Computed values

Formula, Space group, Functional, Result
Mn2SeTe, Cm, PET-OMat-S (machine-learned potential), formation energy -0.2 eV per atom
K2SrCdSb2, P-4m2, PET-OMAD-S (machine-learned potential), elastic constant C44 8.17 GPa; Poisson's ratio (Hill average) 0.273; longitudinal speed of sound in a polycrystal 2.911 km/s; transverse speed of sound in a polycrystal 1.625 km/s; elastic Debye temperature 163.9 K